DFT results

With PET-MAD-S 1.6 (machine-learned potential), we obtain for SnSi7 (space group Amm2) (+2.25% axial strain in the [001] direction) a volume of 22.0 Å³ per atom.
With PET-MAD-S 1.6 (machine-learned potential), we obtain for W2SrBaO8 (space group I-4m2) an elastic constant C44 of 17.20 GPa, a highest zone-centre vibration of the computed cell of 955.5 cm⁻¹, a Poisson's ratio (Hill average) of 0.336, a longitudinal speed of sound in a polycrystal of 4.099 km/s, a transverse speed of sound in a polycrystal of 2.035 km/s and an elastic Debye temperature of 258.8 K.